Computed values

LaRu in P63/mmc by DFT (PBEsol) -> lowest q = 0 optical phonon frequency ν_opt (minus sign if imaginary) 50.78 1/cm, 300 K lattice-scattering resistivity in the basal plane 58.17 μΩ·cm, phonon contribution to the c-axis resistivity at 300 K 6.484 μΩ·cm, electron-phonon coupling parameter 0.548, electronic mean free path at T = 300 K 7.927 nm
cubic TaAuCuZn intermetallic in F-43m, no. 216 by r2SCAN meta-GGA -> near-Fermi-level density of states (DOS, window half-width ≈ 0.2 eV) 0.415 states/eV per atom, average band velocity magnitude at E_F 4.918 10⁵ m/s, intraband plasma frequency ω_p (isotropic average) 4.704 eV, direction-averaged resistivity scaling figure of merit (ρ_0λ) 12.78 10⁻¹⁶ Ω m²
RbKPtF6 in P312 by SOGGA -> lowest q = 0 optical phonon frequency ν_opt (minus sign if imaginary) -35.07 1/cm
monoclinic BaPb2Br5Cl in Cm, no. 8 by PET-OMat-S (machine-learned potential) -> ΔE_f -1.54 eV per atom
In7AlP8 in R3m, on the lattice of In7AlAs8 by r2SCAN meta-GGA -> mean nearest-neighbor separation 2.602 Å, mean P-site bond distance (CN = 4) 2.623 Å
BaMg2Cu in R3m by MACE-MPA-0 (machine-learned potential) -> G_Hill 12.37 GPa, Hill-averaged Young's modulus 31.73 GPa, C11 45.44 GPa, C12 21.40 GPa, C13 13.71 GPa, C33 34.53 GPa
In3GaAl2N6 in P3m1, -1.2% biaxial strain in the (0001) plane by HSE06 hybrid DFT -> computed energy band gap 1.56 eV
hexagonal cesium silver sulfide CsAgS in P-6m2, no. 187 by DFT (PBEsol) -> θ_D from the mean sound velocity 205.2 K
enargite-type Cu3PS4 by r2SCAN meta-GGA -> computed smallest direct gap 1.450 eV
tetragonal scandium chromium nitride Sc2CrN3 in I4/mmm, no. 139 by SevenNet-l3i5 (machine-learned potential) (remark: not the ground state; without LO-TO splitting) -> top zone-centre optical mode 607 1/cm
hexagonal Nb3Co2Mg3 intermetallic in P-62m, no. 189 by DFT-LDA -> near-Fermi-level density of states (DOS, window half-width ≈ 0.2 eV) 0.762 states/eV per atom
cubic sodium lutetium ruthenium hydride NaLuRuH6 in F-43m, no. 216 by DFT (PBEsol) -> isotropic Poisson ratio (VRH) 0.218, isotropic aggregate V_P 4.792 km s⁻¹, v_t (polycrystal) 2.877 km s⁻¹, θ_D from the mean sound velocity 457.4 K